Simulation summary

HSE06 gives the (11-20) surface of SrPuO4 (R-3m) (7.8 Å film) (remark: doubtful: it includes the strain energy of another functional's geometry) a surface energy of 0.40 J/m². r2SCAN predicts that the (100) facet of Cs2NiH4 (No. 139) (15.2 Å film) has a surface energy of 0.21 J/m². WC gives the (10-10) facet of CaCu2Si (No. 194) (10.5 Å film) (remark: doubtful: it includes the strain energy of another functional's geometry) a surface energy of 1.68 J/m². WC predicts that the (100) surface of Ag2Al (P4/nmm) (4.3 Å film) (remark: doubtful: it includes the strain energy of another functional's geometry) has a surface energy of 1.12 J/m².